NiTa₂Ge₂ in C2/m / GGA-PBEsol / ΔH_f -0.38 eV/atom
Y₂WMoGe₂C in Cm / r²SCAN / ΔH_f -0.63 eV/atom
BaSrMgH₆ in P3m1 / GGA-PBEsol / ΔH_f -0.50 eV/atom
Mg₂TiPN₄ in Fmm2 / vdW-DF-C09 (remark: doubtful: it includes the strain energy of another functional's geometry) / ΔH_f -1.24 eV/atom
CaRhF6 in R-3m / r²SCAN / ΔH_f -2.62 eV/atom
Pd₂Se₃ in Cmcm / r²SCAN (remark: doubtful: it includes the strain energy of another functional's geometry) / ΔH_f -0.34 eV/atom
SnTiSe₄ in C2/m / rev-vdW-DF2 / ΔH_f -0.69 eV/atom
Pb₂ZnNSb in P2₁/m / SevenNet-0 (machine-learned potential) / ΔH_f 0.18 eV/atom